Simulation summary

formula; case; method; shortest O_ads–In_surf bond distance [angstrom]; largest change in O-O bond length on adsorption [angstrom]
O3 adsorbate on a hydroxylated In2O3(111) surface (bixbyite structure) with a bridging OH coverage of 3.4 per nm²; undissociated, 0.56 molecules/nm²; r2SCAN+rVV10; 2.40; 0.052